First-principles data

We ran r²SCAN on r²SCAN+rVV10 geometries on the reaction Si-O + HCl → Si-Cl + H-O of one molecule with one Si-O bond in borosilicate glass with four B to 15 Si (modelled as Si30B8O72) (at one 1.62 Å bond picked for a low transition state, with the attacked Si bonded to 4 O, and the leaving O to 1 B and 1 Si at an angle of 136° to the bond) (remark: not checked against measurements; the glass is a bond-switching model) and found that its insertion energy of the intact molecule from the gas phase to a site beside the bond in the empty glass is -0.08 eV.
When the reaction Si-N + HBr → Si-Br + H-N of one molecule with one Si-N bond in Si4O5N2 in the amorphous state (one 1.75 Å bond picked for low TS energy and forming Si–N–Si angles of 115° and 129°, with 2 O and 2 N on the attacked Si and 3 Si on the leaving N) is calculated with PBE0-D3(BJ) on r²SCAN+rVV10 geometries (remark: not checked against measurements; a learned potential made the glass), the insertion energy of the intact molecule from the gas phase to a site beside the bond in the empty glass is -0.46 eV.
We ran r²SCAN on r²SCAN+rVV10 geometries on the reaction Si-O + HBr → Si-Br + H-O of one molecule with one Si-O bond in H-containing amorphous SiOCN (11 at.% H, simulated as Si40O40N18C10H14) (one 1.67 Å bond chosen for a low-energy final state, first coordination shell 3 O + 1 C around the attacked Si and 2 Si around the leaving O, whose bond angle is 153°) (remark: not checked against measurements; the glass is a bond-switching model) and found that its insertion energy of the intact molecule from the gas phase to a site beside the bond in the empty glass is -0.26 eV.
We ran r²SCAN on r²SCAN+rVV10 geometries on the reaction Si-C + HCl → Si-Cl + H-C of one molecule with one Si-C bond in amorphous silicon oxycarbide with 9% C and no H (modelled as Si42C10O64) (at one 1.88 Å bond picked for a low transition state, with the attacked Si bonded to 2 O and 2 C, and the leaving C to 4 Si at angles of 87°, 109° and 139° to the bond) (remark: not checked against measurements; the glass is a bond-switching model) and found that its insertion energy of the intact molecule from the gas phase to a site beside the bond in the empty glass is -0.19 eV.